According to r²SCAN+D4, Te_Se in SbSeCl (P63mc) (sublattice concentration 1/18) has a calculated maximum gap around the Fermi energy of 1.164 eV and a calculated energy gap between occupied and unoccupied states of 1.164 eV.
At the MACE-MPA-0 (machine-learned potential) level, Bi_Sb in Ca6PdSb2 (calcium palladium antimonide) (P-62m) (sublattice concentration 1/6) shows a substitution energy of 0.42 eV.